Computed values

When RuMoN2 (P4/mmm, #123) is calculated with DFT (LDA), the average DOS within approximately ±0.2 eV of the Fermi level is 0.836 states/eV per atom and the mean Fermi velocity ⟨vF⟩ is 3.447 10⁵ m/s.

We ran DFT-PBE on Co (Fm-3m) (remark: doubtful) and found that its Poisson's ratio (Voigt–Reuss–Hill average) is 0.293 and its polycrystalline longitudinal elastic wave velocity vl is 6.207 km/s. In experiments on it, the Poisson's ratio is 0.337 (β (fcc), 298 K). In experiments on Co (fcc + hcp), the longitudinal speed of sound is 5.749 km/s (polycrystal, cast, mixed 33% fcc and 67% hcp).

We ran HSE06@PBE on LuOCl (P4/nmm) (on the lattice of LaOCl) and found that its theoretical band gap Eg is 5.7 eV.

We ran DFT-PBE on Ba2ZrPbO6 (P4/mmm) and found that its atomic volume is 16 Å^3/atom.